Computed values

Crystal & System & Method & Remark & ΔE$_{ads}$ for the molecularly adsorbed state (negative = stable) [eV] \\
\hline
clean Ru(0001) surface & tetrakis(dimethylamido)titanium adsorbed on a full inhibitor layer of aniline (bound by aniline → C6H6N* + ½ H2; 1.9 per nm²), cell footprint 1.57 nm² & rev-vdW-DF2//r²SCAN+rVV10 & not checked against measurements & -0.81 \\
bare TiN(100) slab & bis(ethylbenzene)molybdenum adsorbed on a full inhibitor layer of pyridine (bound by pyridine → C5H4N* + ½ H2; 4.5 per nm²), less one molecule per cell,, cell footprint 1.78 nm² & rev-vdW-DF2//r²SCAN+rVV10 & not checked against measurements; a structure isn't fully relaxed & -0.58 \\
amorphous SiO$_{2}$ with 4.1×10¹⁴ OH/cm² & tris(acetylacetonato)iridium adsorbed on a full inhibitor layer of (dimethylamino)trimethylsilane (bound by SiMe3(NMe2) + H* → SiC3H9* + C2H7N; 2.8 per nm²), cell footprint 1.45 nm² & r²SCAN+rVV10 & not checked against measurements; crowded by its periodic images; one patch of a glass that a learned potential made; the slab has a lower form & -0.85 \\
clean W(110) surface & tricarbonyl(cycloheptatriene)molybdenum adsorbed on a full inhibitor layer of acetylacetone (enol) (bound by Hacac → C5H7O2* + ½ H2; 2.7 per nm²), cell footprint 1.48 nm² & rev-vdW-DF2//r²SCAN+rVV10 & not checked against measurements & -0.53 \\
amorphous HfO$_{2}$ with 6.7×10¹⁴ OH/cm² & (cyclopentadienyl)tris(dimethylamido)hafnium adsorbed on a full inhibitor layer of 3-hexyne (bound by hexyne + H* → C6H11*; 2.5 per nm²), less one molecule per cell,, cell footprint 1.19 nm² & ωB97M-V//r²SCAN+rVV10 & not checked against measurements; one patch of a glass that a learned potential made & -1.23 \\
a-Si$_{3}$N$_{4}$ with an areal density of 4.3 per nm² for NH$_{2}$ and 4.3 per nm² for NH & MoO2Cl2 adsorbed on a full inhibitor layer of benzenethiol (bound by PhSH + NH2* → C6H5S* + NH3; 3.4 per nm²), cell footprint 1.16 nm² & optB88-vdW//r²SCAN+rVV10 & not checked against measurements; one patch of a glass that a learned potential made; the slab has a lower form & -0.63 \\
amorphous Al2O3 with 7.2 OH per nm² & tricarbonyl(trimethylenemethane)ruthenium adsorbed on a full inhibitor layer of butylphosphonic acid (bound by BuPO3H2 + OH* → PC4H10O3* + H2O; 5.4 per nm²), less one molecule per cell,, 1.11 nm² cell & HSE06-D3(BJ)//r²SCAN+rVV10 & not checked against measurements; one patch of a glass that a learned potential made; the reference layer relaxed to a lower form; the slab has a lower form & -0.58 \\
clean Mo(110) surface & (cyclopentadienyl)indium adsorbed, cell footprint 1.12 nm² & rev-vdW-DF2//r²SCAN+rVV10 & this method missed its lab check on desorption; the adsorbed molecule has a nearly broken bond & -2.35 \\
clean Cu(111) surface & butylphosphonic acid adsorbed, cell footprint 1.48 nm² & RPBE//r²SCAN+rVV10 & not checked against measurements & 0.22 \\